First-principles data

Within SevenNet-l3i5 (machine-learned potential), CaBi2SnO6 (#146) is found to have a lowest optical phonon at the zone centre (negative if imaginary) of 75.63 cm⁻¹.
Within HSE06, PdAuCu3In (#156) is found to have a density of states within about 0.2 eV of the Fermi level of 0.267 states/eV per atom.